[EAM (force field)] Cu2Co3 (space group R-3m, #166): VRH shear modulus G = 58.21 GPa, VRH Young's modulus = 154.2 GPa, elastic modulus C11 = 254.2 GPa, elastic modulus C12 = 109.1 GPa, elastic modulus C13 = 83.07 GPa, elastic modulus C33 = 263.4 GPa
[PET-OMat-S (machine-learned potential)] Ag4LaBa3 (space group P4/mmm, #123): VRH shear modulus G = 10.42 GPa, VRH Young's modulus = 27.61 GPa, elastic modulus C11 = 39.47 GPa, elastic modulus C12 = 20.35 GPa, elastic modulus C13 = 19.60 GPa, elastic modulus C33 = 38.51 GPa
[MACE-MPA-0 (machine-learned potential)] Sn6Ag4AuCo (space group P-3m1, #164): VRH shear modulus G = 14.45 GPa, VRH Young's modulus = 40.13 GPa, elastic modulus C11 = 75.20 GPa, elastic modulus C12 = 60.29 GPa, elastic modulus C13 = 44.07 GPa, elastic modulus C33 = 91.95 GPa
[r2SCAN meta-GGA] antifluorite K2O (space group Fm-3m): VRH shear modulus G = 14.81 GPa, VRH Young's modulus = 38.57 GPa, elastic modulus C11 = 67.41 GPa, elastic modulus C12 = 14.99 GPa, elastic modulus C44 = 9.91 GPa
[PBEsol+D3(BJ)] BiTlLiK (space group R3m, #160) (remark: doubtful: it relaxed to a cell whose proportions differ from the given one's by over 8%): VRH shear modulus G = 9.73 GPa, VRH Young's modulus = 25.37 GPa, elastic modulus C11 = 40.63 GPa, elastic modulus C12 = 18.85 GPa, elastic modulus C13 = 16.97 GPa, elastic modulus C33 = 20.89 GPa
[MACE-MPA-0 (machine-learned potential)] Fe5Co2Pt (space group I-4m2): VRH shear modulus G = 76.04 GPa, VRH Young's modulus = 202.2 GPa, Voigt-Reuss-Hill Poisson ratio ν_VRH = 0.330, longitudinal wave speed c_L in a polycrystal = 5.489 km s⁻¹, isotropic aggregate V_S = 2.766 km s⁻¹, elastic-constant Debye temperature T_D = 399.3 K
[MACE-MPA-0 (machine-learned potential)] Zn8Sc3Hf (space group P3m1, #156): VRH shear modulus G = 46.11 GPa, VRH Young's modulus = 117.1 GPa, elastic modulus C11 = 146.4 GPa, elastic modulus C12 = 50.21 GPa, elastic modulus C13 = 55.32 GPa, elastic modulus C33 = 148.2 GPa
[EAM (force field)] Ni6PdW (space group P4/mmm, #123): VRH shear modulus G = 44.80 GPa, VRH Young's modulus = 124.1 GPa, elastic modulus C11 = 192.9 GPa, elastic modulus C12 = 185.4 GPa, elastic modulus C13 = 164.9 GPa, elastic modulus C33 = 209.9 GPa